Task: estimate the transition-state theory on rev-vdW-DF2//r2SCAN+rVV10 result for the reaction N-[C6H12BO2]* + MoCl5 → N-MoCl4* + [C6H12BO2]Cl at a full inhibitor layer of pinacolborane (bound by HBpin + H* → BC6H12O2* + H2; 1.7 per nm²), less one molecule per cell, on amorphous Si3N4, surface groups: 4.3 NH2/nm² + 4.3 NH/nm² (in-plane cell area 1.16 nm², pressure of the gas 10 Pa) (remark: not checked against measurements; its edge-sharing tetrahedra may be unusually reactive; one patch of a glass that a learned potential made; the slab has a lower form; with estimated vibrations).
Answer: lg(k/s⁻¹) for the reaction starting from the adsorbed state, 400 °C -10.7

Task: estimate the transition-state theory on HSE06-D3(BJ)//r2SCAN+rVV10 result for the reaction RuCpEt(CO)2 → Ru(C5H5)Et(CO)* + CO (RuCpEt(CO)2 = dicarbonyl(cyclopentadienyl)(ethyl)ruthenium) on amorphous SiO2 with 4.1 OH/nm² (in-plane cell area 1.45 nm², pressure of the gas 10 Pa) (remark: r2SCAN+rVV10 missed its lab check on sticking probabilities; one patch of a glass that a learned potential made; the slab has a lower form; with estimated vibrations).
Answer: lg(k/s⁻¹) for the reaction starting from the adsorbed state, 250 °C -8.6

Q: What does transition-state theory on optB88-vdW//r2SCAN+rVV10 give for the reaction BuSH → SBu* + H* (by S-H scission, with the H going to the surface's O; BuSH = butanethiol) on W(110), with half a layer of O in threefold hollows (2×1) (1.13 nm² cell, gas at 10 Pa) (remark: r2SCAN+rVV10 missed its lab check on sticking probabilities; with estimated vibrations)?
A: The lg(k/s⁻¹) for the reaction starting from the adsorbed state, 250 °C is 9.5.

Task: estimate the transition-state theory on ωB97M-V//r2SCAN+rVV10 result for the reaction [C2H5S]* + HfCl4 → Cl* + [C2H5S]HfCl3 at a full inhibitor layer of ethanethiol (bound by EtSH + OH* → C2H5S* + H2O; 3.3 per nm²) on amorphous HfO2 with 6.7 OH/nm² (in-plane cell area 1.19 nm², pressure of the gas 10 Pa) (remark: not checked against measurements; from a constrained structure, not a true saddle; one patch of a glass that a learned potential made; the constraint may raise the top; the products lie above the transition state; with estimated vibrations).
Answer: lg(k/s⁻¹) for the reaction starting from the adsorbed state, 250 °C 3.6